| formula | case | method | remark | change in the ferromagnetic slab's spin moment on coating [μB per molecule] |
|---|---|---|---|---|
| clean Co(0001) | ordered monolayer of the carboxylic acid C7H6O2 (R-COOH → RCOO* + ½ H2, R = phenyl), 3.81 molecules per nm², 2 per cell | BEEF-vdW on rev-vdW-DF2 geometries | not checked against measurements; uncertain by about 0.2 μB | 0.0 |